First-principles data

* gallium nitride (GaN), As–As complex (AsN–AsN), total magnetic moment 1 μB for q = +1 and 0 μB for q = 0: HSE06 (remark: such energies were too low in their lab check) vertical emission energy if radiative (electron capture at charge +1) 1.32 eV, vertical photoionization energy (electron release from charge 0) 2.50 eV, vertical emission energy if radiative (hole capture at charge 0) 0.71 eV, vertical photoionization energy (hole release from charge +1) 1.89 eV
* individual V atom on a free-standing 1H-WS2 membrane with a defect cut from its upper face by removing one W and three S atoms bonded to it: rev-vdW-DF2 on r²SCAN+rVV10 geometries (remark: the same calculation in r2SCAN+rVV10 missed its lab check) binding energy (at its deepest site, against the free atom, positive if bound) 7.07 eV, energy relative to an adatom on the pristine sheet (at its deepest site) -4.86 eV
* I loss from adsorbed CH3CH2I to give C2H5* and I* on Rh(111) after preadsorption of 1.9 C5H5 per nm², slab cell with a surface area of 1.57 nm²: RPBE//rev-vdW-DF2 (remark: not checked against measurements) reaction energy (each species adsorbed separately) -1.28 eV
* gallium arsenide (GaAs), substitutional Nb on the Ga site (NbGa), q = +1, 1 unpaired spin, defect density 1e20 cm⁻³, without phonon-carrier scattering: HSE06 (partly with r²SCAN force constants) + T-matrix and Boltzmann transport (remark: the same calculation in r2SCAN missed its lab check on dopants that give free carriers; the defect's scattering is probably a little low; leaves out scattering by the defect's spin or reorientation; from a small supercell, whose images affect the defect strongly) lattice thermal conductivity at 300 K (free paths limited by boundaries to 20 nm) 5.63 W/(m K), lattice thermal conductivity at 300 K (free paths limited by boundaries to 100 nm) 11.1 W/(m K), lattice thermal conductivity at 300 K (free paths limited by boundaries to 1000 nm) 19.2 W/(m K)
* a-Al2O3 (7.2 F/nm²), Al atom (bonded to O and 2 C, and to F of the surface) of intact adsorbed AlMe2(OiPr), adsorbed at a surface density of 0.90 × 10¹⁴ per cm²: PBEsol ΔSCF on r²SCAN+rVV10 geometries (remark: its lab check passed, but had no case like this; one small patch, and a learned potential made the glass; the surface is metastable, as it has a lower form; its calibration, in a metal, may not carry over; a bond of the surface opens) core-level Al 2p3/2 binding energy (from the vacuum level of the adsorbate-free surface, calibrated to one measured line) 79.72 eV
* amorphous InGaO_x (In/Ga = 1/5), Ga atom (bonded to 4 O at 1.81 to 1.89 Å), quenched, defect-free, sample ID 7: r²SCAN with semicore states (remark: such values missed their lab check; a learned potential made the glass) quadrupole coupling C_Q of ⁷¹Ga 36.5 MHz
* tantalum diboride (TaB2) (P6/mmm, hexagonal), single additional Ge atom, on a B site, having kicked out the B atom: r²SCAN magnetic moment of Ge 0 μB, relaxation volume 23.5 Å³, shortest Ge-B distance 1.97 Å
* Ga2O3 with an amorphous structure, Ga atom (bonded to 6 O; 3.47 Å from the defect) at interstitial H (charge -1; as H on metal; nearest metals Ga at 1.6 Å, Ga at 1.9 Å, Ga at 2.9 Å, Ga at 3.0 Å and Ga at 3.4 Å): HSE06 on r²SCAN geometries (remark: such values missed their lab check; a learned potential made the glass; usually not the lowest form at this charge; includes a lasting rearrangement of the glass) quadrupole coupling C_Q of ⁷¹Ga -19.0 MHz
* molybdenum phosphide (MoP) (P-6m2, hexagonal), (0001) facet, WC-type structure, 15.9 Å slab, cut between atomic planes 1.59 Å apart, with P outermost on one side and Mo on the other, reconstructed in a cell of 6.47 × 6.47 Å at 60°, on the side cut with Mo outermost, for the outermost P atom: r²SCAN Bader charge -0.73 e, shortest P-Mo distance 2.386 Å
* one adsorbed manganese atom at a step with a triangular microfacet (B type) on the (111) surface of gold: transition-state theory on PBEsol with r²SCAN+rVV10's prefactor (remark: the same calculation in r2SCAN+rVV10 missed its lab check on barriers; the adatom is metastable, as it's lower once it enters or rearranges the surface) rate per path of hopping along the step's foot (25 °C) 2.9e+07 s⁻¹, rate per path of hopping along the step's foot (100 °C) 2.8e+08 s⁻¹, rate per path of hopping along the step's foot (250 °C) 3.7e+09 s⁻¹, rate per path of hopping along the step's foot (400 °C) 1.5e+10 s⁻¹
* amorphous InGaO_x (In/Ga = 2/1), O atom (neighbours Ga at 1.84 Å (which has 4 O), In at 2.08 Å (5 O), In at 2.19 Å (5 O); 2.13 Å from the defect) at an O vacancy (charge +2; the missing O was bonded to 2 In and 1 Ga; nearest metals Ga at 2.0 Å, In at 2.3 Å, In at 2.6 Å, Ga at 2.9 Å and Ga at 3.7 Å): HSE06 ΔSCF on r²SCAN geometries (remark: not checked against measurements; a learned potential made the glass; without the cell's charged background, about 0.2 eV higher per unit of positive charge) core-level O 1s binding-energy shift (relative to its element's mean in the defect-free film) 0.36 eV
* a-InGaZnO (In:Ga:Zn = 5:1:3), O atom (bonded to 2 In and 2 Zn; 3.72 Å from the defect) at an O vacancy (charge +2; the missing O was bonded to 2 In and 2 Zn; nearest metals Zn at 1.8 Å, Zn at 2.0 Å, In at 2.4 Å, In at 2.4 Å and Ga at 3.1 Å): r²SCAN (remark: not checked against measurements; a learned potential made the glass; includes a lasting rearrangement of the glass; without the cell's charged background, about 0.2 eV higher per unit of positive charge; with the core hole its sign may differ) initial-state O 1s binding-energy shift (relative to its element's mean in the defect-free film) 0.05 eV, initial-state O 1s binding-energy shift (relative to the same atom without the defect) -0.17 eV
* the transition state of the gas-phase ligand exchange Cu(iPr-amd) + SiH(CH3)3 → CuH + Si(CH3)3(N(C(CH3)(NCH(CH3)2))(CH(CH3)2)), singlet path; iPr-amd: N,N'-diisopropylacetamidinate: ωB97X-D3(BJ) Si-N distance (forming bond) 2.31 Å, Si-N Mayer bond order (forming bond) 0.36
* HZO (HfZrO4) (Pc, monoclinic), N–Si complex (NO–SiHf), polar orthorhombic phase, Hf and Zr in alternate (001) planes, charge 0, spin 1/2, on the O site with 2 Hf and 1 Zr at a mean 2.11 Å, about C1 symmetry, nucleus: Si with 4 O at 1.68 to 1.98 Å and 1 N at 1.83 Å, part of the defect, 1.83 Å from the atom with the most spin: DD-PBE0 on HSE06 geometries (remark: this charge is never the stable one; the isotropic part lacks core polarization) isotropic ²⁹Si hyperfine coupling a 39.9 MHz, axial ²⁹Si hyperfine coupling b (A∥ = a + 2b) 0.83 MHz
* amorphous InGaO_x (In/Ga = 1/2), In atom (bonded to 5 O and 1 H; to 5 O without the defect; 1.96 Å from the defect) at interstitial H (charge -1; as H on metal; nearest metals Ga at 1.8 Å, In at 2.0 Å, In at 2.1 Å, Ga at 3.0 Å and Ga at 3.6 Å): LAK on r²SCAN geometries (remark: such values missed their lab check, which had only other elements; a learned potential made the glass; usually not the lowest form at this charge; the sign means little, as η is near 1) quadrupole coupling C_Q of ¹¹⁵In 215 MHz
* bcc Fe (Im-3m), Hf on Fe's site: RPBE (remark: this method missed its lab check) change in formation energy at a hydrostatic volume change of -1.5% 173 meV, change in formation energy at a hydrostatic volume change of +1.5% -166 meV, change in formation energy at -2% biaxial strain in the (110) plane 283 meV, change in formation energy at +2% biaxial strain in the (110) plane -227 meV, change in formation energy at -1% strain under uniaxial stress along [100] 35 meV, change in formation energy at +1% strain under uniaxial stress along [100] -33 meV